First-principles data

bare GaN(10-10), F atom (bonded to Xe, and to Ga of the surface) of intact adsorbed XeF2, coverage 1.01 per nm² by r2SCAN ΔSCF on r2SCAN+rVV10 geometries (remark: not checked against measurements; at best metastable, as a reacted form is lower) => initial-state term of ΔEB(F 1s) relative to F attached to Xe in XeF2 gas 0.79 eV
ZnO(10-10) (wurtzite), fluorinated, 11.9 F per square nanometre, F atom (in ClF; bonded to Cl) of reacted ClF3 (split into ClF2 (on O and Zn) and F (on Zn)), adsorbate coverage of 0.75 per nm² by r2SCAN ΔSCF on r2SCAN+rVV10 geometries (remark: not checked against measurements; the surface is metastable, as it has a lower form; other products may be lower) => initial-state effect on the fluorine 1s binding-energy shift with respect to F bound to Cl in gas-phase ClF3, an average over 3 such atoms 1.91 eV
TiN(111), with a full layer of O in the places of the next N, and H on one O in three, F atom (in C4HF5, which has no bond to the surface; bonded to C; F-C 1.34 Å) of reacted hexafluorobutadiene (split into C4HF5 (with H from the slab, with no bond to the surface) and HF (with H from the slab, with no bond to the surface)), coverage 1.08 per nm² by r2SCAN ΔSCF on r2SCAN+rVV10 geometries (remark: not checked against measurements; an idealized termination; other products may be lower) => initial-state part of the F 1s shift (relative to F bonded to C in gaseous C4F6, F-C 1.35 Å, after adding the adsorbate-free surface's work function) -2.08 eV